crystal & space group & method & remark & volume [Å³ per atom] \\
\hline
WVO4 & Pmn21 & DFT-PBEsol & doubtful & 10.4 \\
CaMgS$_{2}$ & Cmcm & SG4 & - & 21.7 \\